Calculated properties

the transition state of the gas-phase protolysis Al(CH3CH(CH3)O)(CH3)2 + HBr → Al(CH3CH(CH3)O)(CH3)Br + CH4 (on the singlet potential energy surface) was studied in ωB97X-D3(BJ), where its length of the breaking Al–C bond equals 2.03 Å, its Mayer bond index of the breaking Al···C bond equals 0.86, its length of the breaking H–Br bond equals 1.55 Å, its Mayer bond index of the breaking H···Br bond equals 0.66, its forming Al–Br bond length equals 2.68 Å and its Mayer's bond order for the nascent aluminum-bromine bond equals 0.39. Within r2SCAN+rVV10, a loss peak (mostly the O-H stretch of hydrogen-bonded OH bonded to Si) in the infrared difference spectrum (after less before, reacting groups only, field normal to the surface, 20 cm-1 line width) of the step O-H* + O-MoOCl3* → (O)2MoOCl2* + HCl (earlier: MoOCl4 binds at O-H and loses Cl as HCl) on amorphous SiO2 with a surface OH density of 4.1 nm⁻² (1.5 nm² surface cell) (remark: not checked against measurements; one small patch, and a learned potential made the glass; the product may have lower forms) is found to have an IIR lost per cell (one line of equal height) of 140 km/mol. An interstitial Ir atom (Ir(i)) in alpha-Al2O3 (R-3c, no. 167) (charge -2, spin 1/2, about C1 symmetry, nucleus: Al with 4 O at 1.78 to 1.92 Å and 1 Ir at 2.21 Å, 2.21 Å from the atom with the most spin) was studied in PBEsol on HSE06 geometries (remark: a lower, rearranged state exists), where its e²qQ/h of ²⁷Al equals -18.2 MHz and its Voronoi atomic spin population ρ equals 0.000 electrons. The reaction GaCl2* → GaCl* + Cl* (decomposition of an adsorbed fragment; the group's Cl moves to a surface Ge atom that is two bonds from its site, and its Ga atom bonds to a surface Si atom that is two bonds from its site) at the two atoms of one dimer (Si-GaCl2 and Si-Cl) on otherwise clean Si0.5Ge0.5(001)-2×1, strained to the lattice of Si (−2.0%) (2.36 nm² cell) was studied in RPBE//r2SCAN+rVV10 (remark: r2SCAN+rVV10 missed its lab check on barriers; may be too high, as neighbouring dimers tilt alike at a saddle; one random arrangement of the alloy; other bonds change too; the saddle may be that of another motion; the surface rearranged as it relaxed), where its activation energy for the back reaction equals 0.55 eV. Within r²SCAN, polar orthorhombic (Pca21) Hf0.5Zr0.5O2 with Al on 6.25% of the cation sites and F on 3.12% of the anion sites (zero stress, single Hf15Zr15Al2O62F2 SQS cell, homogeneous polarization switching with polar and spacer layers interchanged) (remark: the same calculation in r2SCAN+rVV10 missed its lab check; another path to the same state is lower; real films switch at far lower fields) is found to have a theoretical intrinsic coercivity from the steepest slope of the polarization-reversal path, forward of 9.4 MV/cm and a backward-switching intrinsic Ec, from the steepest gradient of the energy–polarization path of 7.2 MV/cm. The (100) surface of SiC (F-43m) (19.6 Å slab, relaxed in the 1×1 cell, cut between atomic planes 1.09 Å apart, with Si outermost on one side and C on the other, on the side cut with Si outermost, for the Si atom 2.19 Å below the outermost atom) was studied in r²SCAN (remark: may depend on the slab's thickness), where its atomic displacement along the outward surface normal from the bulk-truncated position equals 0.00 Å, its displacement parallel to the surface from the ideal bulk site equals 0.00 Å, its Bader charge equals 2.75 e and its d_min(Si-C) equals 1.883 Å. W/Au(111) (single adatom, 3% biaxial tensile strain) was studied in transition-state theory on r2SCAN+rVV10 (remark: not checked against measurements; the adatom is metastable, as it's lower once it enters or rearranges the surface; the prefactor is assumed, and may be tenfold off; only a scale, as the barrier is under 3 kT), where its kex per path, adatom ↔ surface atom (T = 25 °C) equals 2e+11 s⁻¹, its kex per path, adatom ↔ surface atom (T = 100 °C) equals 3.5e+11 s⁻¹, its kex per path, adatom ↔ surface atom (T = 250 °C) equals 6.6e+11 s⁻¹ and its kex per path, adatom ↔ surface atom (T = 400 °C) equals 9.3e+11 s⁻¹. aqueous [Pt(CH2N5)2(H2O)2] (square planar, singlet, ligand bound by 2 ring N; ligand, in any protonation state: 5-aminotetrazolate) was studied in ωB97M-V/SMD//B3LYP-D4 with no outer waters, where its Wiberg bond index between Pt and the ring N of the ligand equals 0.51 and its Pt–OH2 Wiberg bond index equals 0.31. Within rev-vdW-DF2, Al(N(CH3)2)2(acac)/RuAl(110) (Al/Ru-terminated) (acac: acetylacetonate) (remark: this method missed its lab check on binding energies) is found to have an adsorption free energy in the harmonic approximation at 200 °C and 10 Pa of -1.17 eV, an adsorption free energy in the harmonic approximation at 300 °C and 10 Pa of -0.79 eV and an adsorption free energy in the harmonic approximation at 400 °C and 10 Pa of -0.41 eV. Within a mean-field microkinetic model on rev-vdW-DF2 (worse than guessing on published processes), thermal ALD of Ti5Si3 on Si/Ti-terminated Ti5Si3(0001) using TiF4 and then SiH2I2 (doses: 10 Pa for 2 s then 100 Pa for 10 s, with 5 s purges) (remark: this model missed its lab check; some by-products' volatility is assumed; no growth of Ti5Si3; that may be false, as this functional puts deposition too far uphill) is found to have a net Si gain per ALD cycle at a substrate temperature of 200 °C of 0.058 atoms/nm² and a net Ti gain per ALD cycle at a substrate temperature of 200 °C of 0.029 atoms/nm². The etch step (*N)2(*NH)Si(CH3) + HCl(g) → (*N)2(*NH)SiCl + CH4(g) (HCl replacing CH3) on β-Si3N4(0001) slab capped with 6.0 NH2/nm² and 6.0 NH/nm² (cell area 1.50 nm²) was studied in r2SCAN+rVV10, where its change in outward dipole moment per cell after the reaction step and removal of any gaseous product, relative to the surface before the step equals -0.17 e Å. Within optB86b-vdW on r2SCAN geometries, migration of the Ga interstitial in tetragonal Ti2CN (I41/amd, no. 141) (ordered phase of the alloy) (remark: not checked against measurements) is found to have a migration barrier Em (∥ [100]) of 1.44 eV, a migration barrier in all three dimensions of 2.14 eV and a solution energy at the highest saddle point, relative to bulk Ga of 10.01 eV. An interstitial W atom (W(i)) in tetragonal InAlP2 (P-4m2, no. 115) was studied in HSE (remark: a lower state may be missing; a charge may not be stable; this method missed its lab check), where its upper limit of the stable charge-state range equals 3 e. The recoil ejection of F from the surface of initially bare cubic TaN(100), then modified (added F: 7.8 per nm²) (T = 0 K, cell area A = 0.77 nm², outward recoil ⊥ surface, outermost F bound to 1 surface Ta) was studied in r²SCAN (remark: not checked against measurements; r2SCAN probably overstates the slab's magnetism), where its single-point removal energy of neutral F with no geometry optimization equals 6.02 eV. Within GGA-PBEsol, polar orthorhombic (Pca21) ZrO2 with Al on 3.12% of the cation sites and Cl on 1.56% of the anion sites (zero stress, one Zr31AlO63Cl SQS supercell, coherent switching, oxygen moving across the cation planes, Pbcm pathway) (remark: not checked against measurements) is found to have a transition-state energy for polarization switching, relative to the initial polar state of 129.2 meV per formula unit, a relative energy of the reversed state (initial state = 0, dopants not redistributed) of 0.2 meV per formula unit and a c-axis spontaneous polarization, half the polarization change on switching of 69.2 μC/cm2. the reaction Ti(N(CH3)2)2Cl2* → Ti(N(CH3)2)2Cl* + Cl* on Si-terminated C54-TiSi2(111) precovered with 8.8 Si per nm² (supercell area of 1.36 nm²) was studied in harmonic transition-state theory on r2SCAN+rVV10//rev-vdW-DF2 (remark: the same calculation in rev-vdW-DF2 missed its lab check on clean surfaces' barriers; DFT didn't follow the whole path; may be too fast, as any rise to the separated fragments isn't counted), where its 200 °C forward rate constant, log10(k/s⁻¹) equals 6.4, its 300 °C forward rate constant, log10(k/s⁻¹) equals 7.7, its 400 °C forward rate constant, log10(k/s⁻¹) equals 8.7 and its log10 of the fraction of gas-phase collisions with the surface that lead to reaction at 300 °C equals -3.4.